transition-state theory on ωB97M(2)//PBE0-D3(BJ) gives the gas-phase reaction Zn(NEt2)2 + H2S → Zn(NEt2)(SH) + HNEt2 (remark: not checked against measurements; the reactants first form a complex; the barrier from the reactants' complex may be much higher) a log10(k′/s⁻¹), with k′ the pseudo-first-order rate constant at 100 Pa co-reactant and 200 °C of 2.4, a log10(k′/s⁻¹), with k′ the pseudo-first-order rate constant at 100 Pa co-reactant and 300 °C of 2.3 and a log10(k′/s⁻¹), with k′ the pseudo-first-order rate constant at 100 Pa co-reactant and 400 °C of 2.3.